Computed values

crystal	symmetry	functional	N(E) within ~0.4 eV of EF [states/eV per atom]
hexagonal SnNbMo2S8	P-6m2, no. 187	HSE06+D3(BJ)	0.178